Computed values

isolated neutral Sc–Ag atom pair, lowest electronic state found, spin-unrestricted; scalar-relativistic r2SCAN; ⟨S²⟩ at 0.25 Å: 0.00; ⟨S²⟩ at 0.3 Å: 0.00; ⟨S²⟩ at 0.35 Å: 0.00; ⟨S²⟩ at 0.4 Å: 0.00; ⟨S²⟩ at 0.45 Å: 0.00; ⟨S²⟩ at 0.5 Å: 2.01
a-InZnO (In:Zn = 1:1), In atom (with a share of the trapped electrons; neighbours O at 2.13, 2.15 and 2.25 Å; nearest metal Zn at 2.82 Å; 5.15 Å from the defect) at an O vacancy holding one H (charge -1; as H on metal; the missing O was bonded to 2 In and 1 Zn; nearest metals In at 1.9 Å, Zn at 2.1 Å, In at 2.2 Å, In at 3.2 Å and Zn at 3.6 Å); r2SCAN (remark: a learned potential made the glass; the structure isn't a minimum in HSE06; it may ionize in a larger cell; metals trap two of the electrons, and in HSE06 such forms are almost never as stable as charge +1); s-electron gain inside the atomic sphere vs. the same atom with no defect: 0.20
CH3CH2CH3* → CH3CH2CH2* + H* on Co/Si-terminated CoSi(100); RPBE//rev-vdW-DF2 (remark: not checked against measurements); energy change of the surface reaction, each species adsorbed on its own: 0.45 eV
gaseous IrFCl3, name: trichlorofluoroiridium; CCSD(T)//ωB97X-D3(BJ) (remark: not checked against measurements); IP_ad: 9.99 eV; EA_vert: 4.35 eV; adiabatic electron affinity (AEA): 4.54 eV; anion VDE: 4.67 eV
Si(111):H (1 H per top Si), etch step (*Si)SiHCl2 + HF(g) → *SiH + SiHCl2F(g) (HF breaking the last Si-Si back bond), 1.15 nm² cell; transition-state theory on HSE06-D3(BJ)//r2SCAN+rVV10 (remark: r2SCAN+rVV10 missed its lab check on barriers); log10 reaction rate (s⁻¹ per free site, from gas, 1 Torr, 25 °C): -20.8; log10 reaction rate (s⁻¹ per free site, from gas, 1 Torr, 250 °C): -10.7; log10 reaction rate (s⁻¹ per free site, from gas, 1 Torr, 600 °C): -5.3; base-10 logarithm of the first-order rate constant in s⁻¹ for reaction of the adsorbed reactant at 25 °C: -14.6; base-10 logarithm of the first-order rate constant in s⁻¹ for reaction of the adsorbed reactant at 250 °C: -3.4
amorphous phase of In-Ga-Zn-O with 2:1:2 cation stoichiometry, O atom (neighbours Zn at 1.90 Å (which has 3 O), In at 2.07 Å (5 O), In at 2.07 Å (4 O); 3.07 Å from the defect) at an O vacancy (charge +1; the missing O was bonded to 1 In and 3 Zn; nearest metals Zn at 1.6 Å, Zn at 1.9 Å, In at 2.5 Å, Zn at 3.2 Å and Zn at 3.5 Å); HSE06 on r2SCAN geometries (remark: a learned potential made the glass; this form is never the stable one in HSE06); s contribution to the local spin moment in the PAW sphere: 0.003 electrons; on-site p spin magnetisation within the PAW radius: 0.030 electrons
perovskite SrTiO3 with 4 Ca for Sr in 8 formula units, one quasi-random cell, (110) film clamped to the lattice of SrRuO3, space group P1, pseudocubic axes a ≤ b, single domain at 0 K and fixed strain; PBEsol (remark: the same calculation in r2SCAN+rVV10 missed its lab check; the perovskite cell's tilts and polarity may come from its cation order; functionals give different space groups; for one orientation of the dopants; the cell is polar, so this may be a frozen ferroelectric's response; r2SCAN+rVV10 missed a lab check of how strain shifts anatase's soft mode; omits the quantum motion that keeps real SrTiO3 non-polar); out-of-plane ΔP at 1 MV/cm (softer polarity): 14.51 μC cm⁻²; out-of-plane energy storage density at 1 MV/cm (softer polarity): 6.57 J/cm³
Co in Fm-3m, cleavage along the (111) plane, cut between atomic planes 2.00 Å apart; PBEsol; traction at a rigid opening displacement of 1.05 Å: 26.6 GPa; traction at a rigid opening displacement of 1.4 Å: 17.7 GPa; traction at a rigid opening displacement of 1.9 Å: 8.98 GPa; traction at a rigid opening displacement of 2.6 Å: 2.88 GPa; traction at a rigid opening displacement of 3.6 Å: 0.35 GPa
polar orthorhombic (Pca21) ZrO2 with Si on 6.25% of the cation sites, with the dopants filling adjacent cation planes in turn, normal to the polar phase's b axis, stress-free, Zr30Si2O64 cell, single domain, axis 1 the long one and 3 along the polarization as counted from fluorite; r2SCAN+rVV10 (remark: not checked against measurements); piezoelectric stress coefficient e33: -2.17 C/m²; piezoelectric stress coefficient e31: -1.63 C/m²; piezoelectric stress coefficient e32: -1.71 C/m²; piezoelectric stress coefficient e15: -0.24 C/m²; piezoelectric stress coefficient e24: 1.03 C/m²
Si3Ge (P-4m2) with Te on 2.08% of the Ge sites (2.5×10²⁰ cm⁻³), ordered alloy, periodic array of neutral dopants, at the undoped r2SCAN lattice, no spin-orbit coupling; r2SCAN (remark: the same calculation in HSE06 missed its lab check; the sampled k-points may miss some valleys); m*e,opt of the undoped host at matched carrier density with jellium compensation: 0.433 m₀; unscreened plasma frequency of the undoped host with the same number of electrons in a jellium background: 1.26 eV
amorphous InGaZnO4 of low density (5.53 g/cm³), Ga atom (with a share of the trapped electrons; neighbours O at 1.81, 1.91 and 1.96 Å; nearest metal In at 2.60 Å; 1.54 Å from the defect) at an O vacancy (charge 0; the missing O was bonded to 1 In and 2 Ga; nearest metals Ga at 1.5 Å, In at 1.7 Å, Ga at 2.5 Å, Zn at 3.3 Å and In at 3.4 Å); r2SCAN (remark: not checked against measurements; a learned potential made the glass; with the core hole its sign may differ); initial-state Ga 1s binding energy relative to the average for gallium in the defect-free film: -0.26 eV; initial-state Ga 1s core-level shift (CLS) from the same atom's binding energy in the pristine structure: -0.35 eV
amorphous SiO2 surface bearing 4.1 OH per square nanometre, etch step (*O)3Si(OH) + HCl(g) → (*O)3SiCl + H2O(g) (HCl replacing OH), at a site where one Si atom starts bonded to O at 1.60, O at 1.63, O at 1.64, O at 1.64 Å, 1.45 nm² cell; transition-state theory on HSE06-D3(BJ)//r2SCAN+rVV10 (remark: r2SCAN+rVV10 missed its lab check on barriers; one patch of a glass that a learned potential made; one site of one small amorphous model; the surface is metastable, as it has a lower form); log10 of the rate per empty site in s⁻¹ for gas-phase reactant at 1 Torr crossing the barrier at 25 °C: -12.1; log10 of the rate per empty site in s⁻¹ for gas-phase reactant at 1 Torr crossing the barrier at 250 °C: -6.0; log10 of the rate per empty site in s⁻¹ for gas-phase reactant at 1 Torr crossing the barrier at 600 °C: -2.7; log10 of the first-order rate constant in s⁻¹ for reaction of the adsorbed reactant at 25 °C: -7.7; log10 of the first-order rate constant in s⁻¹ for reaction of the adsorbed reactant at 250 °C: 0.7; log10 of the first-order rate constant in s⁻¹ for reaction of the adsorbed reactant at 600 °C: 5.2
the reaction Mo(CH2CHCH2)* + H* → Mo* + CH3CHCH2* on Mo(110); harmonic transition-state theory on RPBE//rev-vdW-DF2; log₁₀(k1/s⁻¹), forward step, per site with θ = 1 for each adsorbed reactant, T = 200 °C: 1.5; log₁₀(k1/s⁻¹), forward step, per site with θ = 1 for each adsorbed reactant, T = 300 °C: 3.6; log₁₀(k1/s⁻¹), forward step, per site with θ = 1 for each adsorbed reactant, T = 400 °C: 5.1; log₁₀(k_−1/s⁻¹), reverse step, per site with θ = 1 for each reacting adsorbate, T = 300 °C: 6.5
gas-phase dissociative electron attachment e⁻ + 4-FC6H4NH2 → C6H4F⁻ (SMILES Fc1cc[c]cc1) + NH2, parent molecule: 4-fluoroaniline; r2SCAN-D4//ωB97X-D3(BJ) (remark: not checked against measurements); thermochemical threshold at 0 K: 3.09 eV
gaseous GeH3(NH2), name: aminogermane; PBE0-D3(BJ)//ωB97X-D3(BJ) (remark: not checked against measurements); IE_v: 9.62 eV; IP_ad: 8.95 eV
O_i point defect near the interface of a-SiO2 on a-InGaZnO4, 3.0 Å into the amorphous InGaZnO4 from interface 2, bonded to 1 In + 1 O at charge +1, bonded to 3 In at charge -2, Fermi level at the VBM of amorphous InGaZnO4, against O2 molecules; HISS (remark: one site in one model; not converged with the cell's size; its depth differs with its charge; not checked against measurements); ΔEf, charge state -2: 6.10 eV
gas-phase reaction As(NiPr2)3 → AsH(NiPr2)2 + iPrN=CMe2; r2SCAN-D4//PBE0-D3(BJ) (remark: not checked against measurements); heat of reaction at 298 K (ΔH, negative if exothermic): 42.3 kJ/mol
gas-phase reaction Zn(SiH3)Cl → ZnCl + SiH3; PBE0-D3(BJ); bond dissociation enthalpy, ΔH_298: 289.7 kJ/mol; reaction entropy at a temperature of 298 K and a pressure of 1 bar: 152 J/(mol K)
amorphous Si3N4 with 4.3 NH2 and 4.3 NH per nm², etch step (*N)2(*NH)Si(NH2) + HF(g) → (*N)2SiF(NH2)···*NH2 (HF adding across the Si-N back bond (to *NH), with a neighbouring group of the surface as the proton's relay), at the Si that starts bonded to N at 1.71, N at 1.71, N at 1.81 and N at 1.85 Å, 1.16 nm² cell; r2SCAN+rVV10 (remark: this method missed its lab check on barriers; a higher saddle may lie on the way; its edge-sharing tetrahedra may be unusually reactive; one patch of a glass that a learned potential made; one site of one small amorphous model; other bonds change too; the saddle covers only a later part of the step; the saddle covers only part of the step; the surface is metastable, as it has a lower form); backward barrier: 3.58 eV
In-doped Si3Ge (P-4m2, 2.08% of Si sites substituted, 7.5×10²⁰ cm⁻³), ordered alloy, periodic array of neutral dopants, site beside 2 Si and 2 Ge, at the undoped r2SCAN lattice, site symmetry mm2, no spin-orbit coupling; HSE06 on r2SCAN geometries (remark: this method missed its lab check; another form is close in energy, and other methods may prefer it); optical effective mass of holes m*_opt: 0.360 m₀; unscreened plasma frequency: 1.70 eV
amorphous phase of In-Ga-Zn-O with 1:1:2 cation stoichiometry, O atom (bonded to 2 In and 2 Zn; 3.09 Å from the defect) at an O vacancy (charge 0; the missing O was bonded to 1 In and 3 Zn; nearest metals In at 1.6 Å, Zn at 1.8 Å, Zn at 2.3 Å, Zn at 2.4 Å and Ga at 3.6 Å); r2SCAN (remark: such values missed their lab check; a learned potential made the glass); ¹⁷O quadrupole coupling constant (C_Q): -2.92 MHz; quadrupolar asymmetry parameter ηQ: 0.80
θ-CuAl2 in I4/mcm, S atom occupying a Cu lattice site (SCu); RPBE (remark: not checked against measurements); defect relaxation volume: 9.3 Å^3; slope of the defect formation energy versus biaxial strain in the (001) plane (tensile positive): -30 meV/%; strain derivative of the defect formation energy for uniaxial stress along [100] (tensile strain positive), minimum over defect orientations: -27 meV/%; dE_f/dε for uniaxial stress ∥ [100] (ε > 0 in tension, max. over orientations): 7 meV/%
transition state of the gas-phase ligand metathesis of MoO2Br2 with Al(CH3)3 yielding MoO2(CH3)Br and Al(CH3)2Br, singlet path; ωB97X-D3(BJ); length of the developing aluminum–bromine bond: 4.41 Å; Mayer bond order of the forming Al-Br bond: 0.00
substitutional C on one Al site 1.1 Å below the Al-terminated Al3Ti(110) surface, C relaxes off the site; BEEF-vdW on rescaled rev-vdW-DF2 geometries (remark: the same calculation in rev-vdW-DF2 missed its lab check on pure metals); energy cost of replacing one aluminum atom by carbon, relative to gaseous CH4 less 2 H2 and to solid aluminum: 3.50 eV; energy change on moving the impurity to this site from an equivalent site 4.0 Å below the surface: 0.09 eV
the gas-phase reaction C6H5NH2 + Si(OH)3(Si(OH)3) → SiH(OH)3 + Si(OH)3(NHC6H5), second reactant: a molecular model of an oxygen vacancy, which is an Si-Si bond; surface modeled: silica; ωB97X-D3(BJ); d(H-N) for the reacting bond of reactant 1: 1.01 Å; Mayer bond order (MBO) of the reactive H–N bond in the first reactant: 0.98; reacting Si–Si bond distance in reactant 2: 2.32 Å; bond order (Mayer) of the second reactant's Si-Si bond involved in the reaction: 0.88; reaction-site Si charge in the second reactant from Hirshfeld population analysis: 0.42 e
amorphous phase of In-Ga-Zn-O with 3:1:1 cation stoichiometry, O atom (bonded to 2 In, 1 Ga and 1 Zn at 1.87 to 2.40 Å), defect-free, quenched sample 1; LAK on r2SCAN geometries (remark: such values missed their lab check; a learned potential made the glass); ¹⁷O quadrupole coupling constant (C_Q): -2.84 MHz
an isolated pair of neutral Hf and Bi atoms, lowest electronic state found, head-on collision, by centre-of-mass energy; scalar-relativistic ωB97M-V (remark: not checked against measurements; lacks spin-orbit coupling, which matters here); minimum internuclear distance at a collision energy of 1 eV: 2.119 Å; minimum internuclear distance at a collision energy of 3 eV: 2.028 Å; minimum internuclear distance at a collision energy of 10 eV: 1.843 Å; minimum internuclear distance at a collision energy of 30 eV: 1.598 Å; minimum internuclear distance at a collision energy of 100 eV: 1.298 Å
corundum (Al2O3), In atom occupying an Al lattice site (InAl), charge 0, atom: O with 3 Al at 1.82 to 1.97 Å and 1 In at 2.02 Å, 2.0 Å from the defect; HSE06 ΔSCF on r2SCAN geometries (remark: such values missed their lab check); ΔBE(O 1s) vs. defect-free bulk: 0.01 eV
dissociation of gas-phase NFCl⁺ into NF⁺ and Cl; ωB97M-V//ωB97X-D3(BJ) (remark: not checked against measurements); E_diss at 0 K: 3.60 eV
bare TiN(100), ethanethiol adsorbed, 1.16 nm² cell, gas at 10 Pa; transition-state theory on optB88-vdW//r2SCAN+rVV10 (remark: not checked against measurements); log10 θeq of the intact molecule at 250 °C, neglecting reactions: -4.8
hydrogenated amorphous silicon carbide (SiC:H) with 42% H (modelled as Si40C44H60), one CH4 molecule, at one cell's bottleneck, centred 1.1 Å from the nearest atom of the undisturbed glass, closest contact H to H 1.73 Å; r2SCAN+rVV10 (remark: the glass is a bond-switching model); hopping distance for the barrier crossing: 5.8 Å; largest net host-atom displacement for the hop across the barrier: 0.9 Å; single-hop migration barrier from the shallower site (coarser settings): 2.31 eV; migration energy Em for that individual jump from its deeper side, computed with coarser settings: 2.36 eV
gaseous InCl2(NEt2)⁻, doublet, anion of: dichloro(diethylamido)indium; ωB97X-D3(BJ); Hirshfeld charge of the indium atom: 0.27 e; q_Hirshfeld per Cl atom: -0.42 e; Hirshfeld fragment charge q(NEt2): -0.43 e; integrated spin density on the In atom (Hirshfeld partitioning): 0.64; Hirshfeld spin population on each Cl atom: 0.08; Hirshfeld spin population on the NEt2 ligand: 0.19